ordered Ni3Ge0.8Si0.2 (#123)
functional: r²SCAN
intraband plasma frequency: 1.85 eV
Fermi-surface rms average of vF: 1.75 ×10⁵ m/s
bulk resistivity × electron mean free path: 29.8 ×10⁻¹⁶ Ω m²
ωp,min: 1.64 eV
maximum Drude plasma frequency: 1.94 eV
figure of merit ρλ along the optimal transport axis: 25.9 ×10⁻¹⁶ Ω m²

ZrCo3As2 (#12)
functional: r²SCAN
intraband plasma frequency: 1.59 eV
Fermi-surface rms average of vF: 1.84 ×10⁵ m/s
bulk resistivity × electron mean free path: 40.3 ×10⁻¹⁶ Ω m²
ωp,min: 1.15 eV
maximum Drude plasma frequency: 2.02 eV
figure of merit ρλ along the optimal transport axis: 27.5 ×10⁻¹⁶ Ω m²

Y2Ir3CuGe4 (P-4m2)
functional: r²SCAN
intraband plasma frequency: 4.23 eV
Fermi-surface rms average of vF: 5.33 ×10⁵ m/s
bulk resistivity × electron mean free path: 15.5 ×10⁻¹⁶ Ω m²
ωp,min: 2.29 eV
maximum Drude plasma frequency: 4.92 eV
figure of merit ρλ along the optimal transport axis: 11.5 ×10⁻¹⁶ Ω m²

ordered In0.25Ga0.5Al0.25 (#123)
functional: r²SCAN
intraband plasma frequency: 10.67 eV
Fermi-surface rms average of vF: 14.6 ×10⁵ m/s
bulk resistivity × electron mean free path: 6.55 ×10⁻¹⁶ Ω m²
ωp,min: 10.37 eV
maximum Drude plasma frequency: 10.82 eV
figure of merit ρλ along the optimal transport axis: 6.39 ×10⁻¹⁶ Ω m²

FrCs8 (#139)
functional: r²SCAN
intraband plasma frequency: 2.76 eV
Fermi-surface rms average of vF: 5.53 ×10⁵ m/s
bulk resistivity × electron mean free path: 36.8 ×10⁻¹⁶ Ω m²
ωp,min: 2.63 eV
maximum Drude plasma frequency: 2.82 eV
figure of merit ρλ along the optimal transport axis: 35.8 ×10⁻¹⁶ Ω m²

Zr2MnNi2 (#71)
functional: r²SCAN
intraband plasma frequency: 2.72 eV
Fermi-surface rms average of vF: 2.29 ×10⁵ m/s
bulk resistivity × electron mean free path: 16.5 ×10⁻¹⁶ Ω m²
ωp,min: 2.35 eV
maximum Drude plasma frequency: 3.06 eV
figure of merit ρλ along the optimal transport axis: 13.2 ×10⁻¹⁶ Ω m²

MnAu4Bi (#123)
functional: r²SCAN
intraband plasma frequency: 6.07 eV
Fermi-surface rms average of vF: 9.43 ×10⁵ m/s
bulk resistivity × electron mean free path: 13.2 ×10⁻¹⁶ Ω m²
ωp,min: 5.33 eV
maximum Drude plasma frequency: 6.41 eV
figure of merit ρλ along the optimal transport axis: 11.8 ×10⁻¹⁶ Ω m²

Ba2Ca2Mg15 (#166)
functional: r²SCAN
intraband plasma frequency: 3.62 eV
Fermi-surface rms average of vF: 5.21 ×10⁵ m/s
bulk resistivity × electron mean free path: 21.2 ×10⁻¹⁶ Ω m²
ωp,min: 3.49 eV
maximum Drude plasma frequency: 3.86 eV
figure of merit ρλ along the optimal transport axis: 18.7 ×10⁻¹⁶ Ω m²

ZrCo2Ge2 (#139)
functional: r²SCAN
intraband plasma frequency: 3.43 eV
Fermi-surface rms average of vF: 3.73 ×10⁵ m/s
bulk resistivity × electron mean free path: 16.9 ×10⁻¹⁶ Ω m²
ωp,min: 2.95 eV
maximum Drude plasma frequency: 4.22 eV
figure of merit ρλ along the optimal transport axis: 12.3 ×10⁻¹⁶ Ω m²

Co2Ni (#12)
functional: r²SCAN
intraband plasma frequency: 6.63 eV
Fermi-surface rms average of vF: 4.32 ×10⁵ m/s
bulk resistivity × electron mean free path: 7.24 ×10⁻¹⁶ Ω m²
ωp,min: 6.55 eV
maximum Drude plasma frequency: 6.71 eV
figure of merit ρλ along the optimal transport axis: 6.98 ×10⁻¹⁶ Ω m²

La2VRh3As4 (P-4m2)
functional: r²SCAN
intraband plasma frequency: 3.11 eV
Fermi-surface rms average of vF: 4.26 ×10⁵ m/s
bulk resistivity × electron mean free path: 23.8 ×10⁻¹⁶ Ω m²
ωp,min: 1.48 eV
maximum Drude plasma frequency: 3.66 eV
figure of merit ρλ along the optimal transport axis: 17.7 ×10⁻¹⁶ Ω m²

Dy2FeC4 (#72)
functional: r²SCAN
intraband plasma frequency: 0.56 eV
Fermi-surface rms average of vF: 2.10 ×10⁵ m/s
bulk resistivity × electron mean free path: 359 ×10⁻¹⁶ Ω m²
ωp,min: 0.42 eV
maximum Drude plasma frequency: 0.73 eV
figure of merit ρλ along the optimal transport axis: 221 ×10⁻¹⁶ Ω m²